Computed values

Crystal & Symmetry & Case & Theory & Remark & Result \\
\hline
Al6P2AsSb3 & P3m1 & neutral Al vacancy (next to 3 P and 1 Sb), 48-atom cell, from the pure elements & r2SCAN & doubtful & formation energy 3.81 eV \\
V3W & P4/mmm & Nb substituting for W, 1 in 8 & LDA & doubtful: it includes the strain energy of another functional's geometry & ΔE_sub 0.44 eV \\
Sc3P & Pnma & neutral P vacancy, 32-atom cell, Sc-rich & HSE06 & doubtful: it includes the strain energy of another functional's geometry & formation energy 0.71 eV \\
Fe5MnCoNi5 & Cm & - & MEAM (force field) & - & mean atomic volume 11.5 Å3/atom \\
RuIrCo & I4mm & Au substituting for Ru, 1 in 9 & r2SCAN & - & DOS within ~0.4 eV of EF 1.103 states/eV per atom; DOS spin polarization near EF -12.22 %; total spin moment per cell 19.16 μ_B; largest atomic spin magnetic moment 1.924 μ_B \\
Y2NiIn & P4/mmm & (110) surface, 4.8 Å film & LDA & - & E_vac − EF 3.39 eV \\
V2W3N5 & Cm & neutral N vacancy (site 4 of 5), 30-atom cell, from the pure elements & PBEsol & - & formation energy 1.36 eV \\
monoclinic SnGeSeTe(010) slab & Cc & 12.6 Å slab & PBEsol & - & theoretical Eg 0.47 eV \\
NiHf2GeSi & - & slab cut parallel to the (010) plane, ~8 Å thick, indexed on the ordered crystal's axes & PBEsol & - & cell length a 9.461 Å; unit-cell parameter b 9.679 Å; average nearest-neighbor distance ⟨dNN⟩ 2.461 Å; geometric thickness (center to center of the outermost atoms) 6.099 Å \\
tetragonal Ga2ZnCuLa(100) slab & I-4m2 & 4.3 Å slab & r²SCAN+SOC & - & surface energy per unit area 1.31 J/m^2 \\
Y3Sb2Te & - & slab cut parallel to the (10-10) plane, around 11 Å thick, {211} surface in the parent cubic setting & HSE06 & - & DOS within ~0.2 eV of EF 0.542 states/eV per atom \\
half-Heusler MgNiSb & F-43m & Cd substituting for Mg, 1 in 8 & HSE06 & - & ΔE_sub 0.90 eV \\
Ni8SnAs2 & P-1 & (001) surface, 6.0 Å film & r2SCAN & - & E_vac − EF 4.79 eV \\
Cu2Pd5 & C2/m & - & EAM (force field) & - & mean atomic volume 14.0 Å3/atom \\
monoclinic Y4N2STeSe & Cm & - & PBEsol & - & threshold energy for strong absorption (10 per micrometer) 2.420 eV; 589 nm reflectivity 28.50 %; refractive index at 589 nm 3.280; absorption index k at 589 nm 0.176; refractive index at 193 nm 2.028; absorption index k at 193 nm 1.883 \\
Mo3RuIrPt & Amm2 & neutral Ru vacancy (site 2 of 2), 36-atom cell & r2SCAN & - & average displacement of first-nearest-neighbor atoms away from the defect site -0.021 Å; largest displacement of a host atom 0.071 Å \\
LiGeSe2 & P-1 & Al substituting for Ge (site 3 of 3), 1 in 6 & PBEsol & - & cell length a 6.662 Å; unit-cell parameter b 8.641 Å; unit-cell parameter c 10.60 Å; ⟨dNN⟩ (dopant site, 4-fold coordination) 2.409 Å; ΔV_atom/V_atom -0.078 % \\
trigonal Al3Ru6TaTi2 & P-3m1 & neutral Ru vacancy (V_Ru) (next to 4 Al and 4 Ti), cell size N_atoms = 36 & PBEsol & - & DOS within ~0.4 eV of EF 0.611 states/eV per atom \\
monoclinic Tl2Li3Br5(010) slab & C2/m & 6.3 Å slab & HISS & - & E_vac − E_CBM 2.68 eV \\
hexagonal Ir3V & P6_3/mmc & - & HSE06 & - & theoretical Eg 0.00 eV \\
La2TaN3O & Immm & neutral N vacancy (next to 2 Ta), 35-atom cell & r2SCAN & doubtful & total spin moment per cell 0.109 μ_B; largest atomic spin magnetic moment 0.011 μ_B \\
hexagonal NiSrO3(10-10) slab & P6_3mc & 9.3 Å slab & r²SCAN+rVV10 & - & VBM depth below vacuum 4.50 eV \\
tetragonal CuCo2Zr2(101) slab & P4/mbm & 12.2 Å slab & vdW-DF2 & - & DOS within ~0.2 eV of EF 0.918 states/eV per atom \\
ScSbSe2S & Pm & - & BEEF-vdW & - & hole eff. mass (directional harmonic avg.) 0.822 m_0; enthalpy of mixing ΔH_mix from the P21/m end members ScSbSe3 and ScSbS3 5.958 meV/atom \\
tetragonal NbHf2CN2 & I4mm & - & PBEsol & - & bulk elastic modulus 284 GPa \\
TlMnVCl6 & P312 & - & r2SCAN & - & ΔHf -1.52 eV atom⁻¹ \\
famatinite (Cu3SbS4) & - & Mn substitutional on Sb (Mn_Sb), substitution level 1/4 & MS1 & - & DOS within ~0.4 eV of EF 0.388 states/eV per atom; DOS spin polarization near EF 16.05 %; total spin moment per cell 2.617 μ_B; largest atomic spin magnetic moment 3.738 μ_B \\
tetragonal Al4AsSb3 & I-42m & neutral Sb vacancy (V_Sb) (site 3 of 3), cell size N_atoms = 32 & rMGGAC & doubtful & total spin moment per cell 0.333 μ_B; largest atomic spin magnetic moment 0.038 μ_B \\
Sr2Ag4GaSn3 & C222 & La substituting for Sr, 1 in 6 & BEEF-vdW & - & DOS within ~0.4 eV of EF 0.500 states/eV per atom \\
Ni3In & P63/mmc & Sn substituting for In, 1 in 6 & PBEsol & - & DOS within ~0.4 eV of EF 1.173 states/eV per atom; total spin moment per cell 1.895 μ_B; largest atomic spin magnetic moment 0.126 μ_B \\
cubic SnAlV6 & Pm-3 & Cd substitutional on Al (Cd_Al), substitution level 1/4 & LDA & - & DOS within ~0.4 eV of EF 1.390 states/eV per atom \\
TiZrSe2Te2 & - & Br substitutional on Te (Br_Te) (site 4 of 4) in a sheet, substitution level 1/12 & HSE06 & doubtful: it includes the strain energy of another functional's geometry & ΔE_sub -0.77 eV \\